Q: What does PET-OMat-S (machine-learned potential) give for La2Pd3Zn6 in P-62m (remark: without LO-TO splitting)?
A: The top optical phonon is 205 cm⁻¹.

Q: What does DFT-PBEsol give for Ta substituting for Sn (5-fold site) in monoclinic SnZrS$_2$Se$_2$ in Cm, #8 (1-in-4 replacement)?
A: The density of states within about 0.4 eV of the Fermi level is 0.198 states/eV per atom.

Q: What does r²SCAN+SOC give for a neutral Pt vacancy (site 3 of 7) in Pt11In5 in P2/m (32-atom cell)?
A: The density of states within about 0.4 eV of the Fermi level is 0.390 states/eV per atom.

Task: estimate the DFT-PBEsol result for Te substituting for Br in a sheet of RhBr$_3$ (1-in-24 replacement) (remark: doubtful).
Answer: ionization potential 5.84 eV

Task: estimate the HISS+SOC result for a two-dimensional (2D) nanosheet of rhombohedral LaHCl$_2$ in R3m, #160 (number of layers: 1).
Answer: calculated smallest direct gap 6.666 eV

Task: estimate the HSEsol result for the (10$\bar{1}$0) surface plane of trigonal Al$_4$YMg in P$\bar{3}$m1, #164 (14.3-Å-thick slab) (remark: doubtful: it includes the strain energy of another functional's geometry).
Answer: surface energy 1.15 J/m²

Q: What does MS-PBEl give for monoclinic SnCd$_4$Se$_5$ in C2/m, #12?
A: The density of states within about 0.4 eV of the Fermi level is 0.107 states/eV per atom.

Task: estimate the PET-OMAD-S (machine-learned potential) result for cubic Ga$_3$Mg in Pm$\bar{3}$m, #221.
Answer: energy of formation -0.09 eV per atom

Q: What does DFT-r2SCAN give for the (111) surface plane of cubic Cs$_2$PoI$_6$ in Fm$\bar{3}$m, #225 (20.3-Å-thick slab)?
A: The electron affinity is 4.13 eV.

Task: estimate the DFT-PBEsol result for a thin (100)-oriented layer of Ga$_3$Mn$_2$Ti (approximately 8 Å in thickness, {110}-oriented in the parent tetragonal frame, zinc in place of the outermost gallium) (remark: doubtful).
Answer: calculated band gap 0.00 eV

Task: estimate the HISS result for a sheet of InGeS3.
Answer: ionization potential 7.21 eV

Q: What does DFT (LDA) give for triclinic Hg$_3$ZnCd$_2$S$_5$Te in P1, #1 (remark: doubtful: the gap is so narrow that the bands may be inverted)?
A: The hole mass (harmonic mean over directions) is 0.096 m_e.

Task: estimate the PET-MAD-S 1.6 (machine-learned potential) result for the (11$\bar{2}$0) surface plane of trigonal TiZr$_2$HfN$_4$ in P3m1, #156 (4.6-Å-thick slab).
Answer: surface energy 2.69 J/m²

Q: What does r²SCAN+SOC give for In substituting for Ga in tetragonal GaZn$_2$ in I4/mmm, #139 (1-in-9 replacement)?
A: The substitution energy is 0.23 eV.

Task: estimate the DFT-r2SCAN result for In substituting for Ga in rhombohedral Ga$_2$Pt$_3$Mg$_2$ in R$\bar{3}$m, #166 (1-in-14 replacement).
Answer: lattice constant a 4.344 Å, lattice constant c 21.26 Å, mean distance from the doped site to its 10 nearest neighbours 2.823 Å and change in volume per atom 0.903 %

Task: estimate the r²SCAN+SOC result for rock-salt InP (remark: doubtful).
Answer: density of states within about 0.4 eV of the Fermi level 0.376 states/eV per atom